Crystal; Space group; System; Theory; Remark; Result
orthorhombic cadmium chloride; Pbcn; -; PBEsol+D3(BJ); doubtful: it includes the strain energy of another functional's geometry; total energy with respect to the Pnnm structure -1.43 meV/atom
InAlPSb; R3m; -2% biaxial strain in the (0001) plane; r2SCAN; -; mean atomic volume 26.7 A^3/atom